Computed values

ZrO₂(1̄11) (monoclinic, clean surface), surface O atom (bonded to Zr, and to Si of the adsorbate; 0.7 Å above the adsorbate-free surface's top heavy atom) beside the adsorbed product of the step SiCl3* → SiCl2* + Cl* (earlier: Si2Cl6 dissociates at its bond to SiCl3; SiCl3 = trichlorosilyl), coverage 0.75 per nm² / r2SCAN+rVV10 (remark: the product may have lower forms) / O–Zr bond length 2.06 Å / O–Si(ads) bond length 1.59 Å